DFT results

compound  space group  theory  remark  calculated band gap [eV]
AgAlP2S6  C2  HSE06  -  2.83
Hf4 La3 Nd1 O14  R-3m, #166  HSE06  4f levels left out  5.85